Computed values

cassiterite (SnO₂), V_Sn–V_O complex, charge -1, spin 1/2, about C1 symmetry, nucleus: Sn with 6 O at 2.02 to 2.08 Å, 2.07 Å from the atom with the most spin | DD-PBE0 on HSE06 geometries (remark: the isotropic part lacks core polarization) | isotropic component of the tin-119 hyperfine tensor: 232 MHz | anisotropic ¹¹⁹Sn hyperfine coupling constant b (A∥ = a + 2b): 5.36 MHz
clean monoclinic HfO₂(1̄11) surface, C atom (in C4H12NSi; bonded to 3 H and N; one of 2 alike) of reacted SiMe2(NMe2)2 (split into C4H12NSi (on Hf and O) and C2H6N (on Hf)), coverage 0.76 per nm² | HSE06 ΔSCF on r2SCAN+rVV10 geometries (remark: not checked against measurements; other products may be lower) | C 1s photoemission peak shift on the binding-energy scale, taking C coordinated to 3 H and one N in vapor-phase SiMe2(NMe2)2 as zero: 0.32 eV